{"compound": "SiCl₂SiCl₃ adsorbate on a Sc/Si-terminated ScSi(010) slab (bulk axes c < a < b)", "method": "rev-vdW-DF2", "remark": "a bond is so stretched that an adsorbate may be little more than its pieces", "shortest interfacial Cl–Sc bond, adsorbate Cl to surface Sc [Å]": 2.51, "shortest interfacial Si–Sc bond, adsorbate Si to surface Sc [Å]": 2.71, "shortest bond from adsorbate Si to surface Si [Å]": 2.73, "longest Cl-Si bond length in the adsorbate [Å]": 2.31, "length of the Si–Si bond in the adsorbed state [Å]": 2.40}